Calculated properties

With HSE06-D3(BJ)//r²SCAN+rVV10 with a CCSD(T) cluster correction, we obtain for the etch step (*O)2Si(OH)2 + H2O(g) → (*O)Si(OH)3 + *OH (H2O breaking the Si-O back bond, with a neighbouring group of the surface as the proton's relay; once the site has reacted with 1 H2O) on α-quartz SiO2(10-10) with a vicinal silanol density of 7.6 nm⁻² (1.31 nm² surface cell) (remark: not checked against measurements) an adsorption energy before reaction (negative if bound) of -0.59 eV and a reaction energy (from the separated reactants to the product) of 0.10 eV.